At the PET-OMat-S (machine-learned potential) level, the tungsten molybdenum manganese boride WMoMnB2 (Cmmm, no. 65) (-1.5% isotropic strain within the (001) plane) shows a strain energy of 5.172 meV/atom and an average in-plane stress (tensile positive) of -5.255 GPa. According to DFT-r2SCAN, Ni6MoSi6 (P6/mmm) (+2.4% biaxial strain in the (0001) plane) has a strain energy of 15.64 meV/atom and an average in-plane stress (tensile positive) of 8.685 GPa. At the DFT-PBEsol level, In5Sc3N8 (Cmm2) (+0.75% biaxial strain in the (010) plane) shows a strain energy of 1.115 meV/atom and an average in-plane stress (tensile positive) of 1.734 GPa. At the PET-OMat-S (machine-learned potential) level, monoclinic WO3 (P21/c) (+1.5% biaxial strain in the (001) plane) (remark: doubtful) shows a strain energy of 8.124 meV/atom and an average in-plane stress (tensile positive) of 5.421 GPa. According to DFT (LDA), the tungsten molybdenum oxide W3MoO12 (P4/mmm, no. 123) (-2% isotropic strain within the (110) plane) has a strain energy of 16.83 meV/atom and an average in-plane stress (tensile positive) of -9.914 GPa. According to DFT-PBE, the tungsten molybdenum nitride WMoN2 (P-3m1, no. 164) (biaxially strained by +3% in the (0001) plane, cell otherwise fixed) (remark: doubtful) has a strain energy of 41.58 meV/atom. At the DFT-PBE level, B1 zinc oxide (-1% isotropic strain within the (001) plane) shows a strain energy of 1.774 meV/atom and an average in-plane stress (tensile positive) of -2.825 GPa. According to DFT (LDA), Mo4SSe6Te (Pm) (+4.5% uniaxial strain along [010], other dimensions held) has a strain energy of 21.60 meV/atom and a σ_uniaxial (tensile > 0) of 7.301 GPa. At the PBE+D3(BJ) level, the hafnium zirconium sulfide HfZrS4 (P-3m1, no. 164) (+4.5% isotropic strain within the (0001) plane) shows a strain energy of 40.78 meV/atom and an average in-plane stress (tensile positive) of 6.324 GPa. According to DFT (LDA), the titanium tin selenide TiSnSe4 (P3m1, no. 156) (+2% isotropic strain within the (0001) plane) has a strain energy of 6.214 meV/atom and an average in-plane stress (tensile positive) of 2.330 GPa. According to PET-MAD-S 1.6 (machine-learned potential), intermetallic NbW2Mo2 (Cm, no. 8) (biaxially strained by +3.6% in the (001) plane, cell otherwise fixed) has a strain energy of 55.90 meV/atom and an average in-plane stress (tensile positive) of 14.67 GPa. According to AM05, In3PAsSb (Imm2) (+1.5% biaxial strain in the (001) plane, other dimensions held) has a strain energy of 4.377 meV/atom and an average in-plane stress (tensile positive) of 1.607 GPa.